Simulation summary

* Heusler Co2ZrSn (Fm-3m): DFT-r2SCAN G 87 GPa, Young's modulus 222 GPa
* Li2Cu2HfS4 (P222): DFT-PBE enthalpy of formation -0.98 eV per atom
* B-tantalum(V) oxide: DFT-r2SCAN enthalpy of formation -3.10 eV per atom [experiment: Ta2O5 (phase not stated): formation enthalpy -486 kcal/mol (298 K)]
* MnF4 (manganese(IV) fluoride) (I41md): r2SCAN+U density ρ 3.81 g/cc, ΔE vs. competing phases -114 meV/atom
* MgCo2NiC (P4/mmm): DFT-r2SCAN bulk modulus 173 GPa
* U2SeS (R-3m): DFT-r2SCAN volume per atom 23.7 Å³/atom
* Li13Co6RuO20 (P1): r2SCAN+U volume per atom 8.1 Å³/atom
* Lu4Ir7Ge4B2 (I4/mmm): DFT-PBE density ρ 14.01 g/cc, ΔE vs. competing phases 107 meV/atom, cohesive energy Ec 6.31 eV per atom, density of states at the Fermi level 0.39 per eV per atom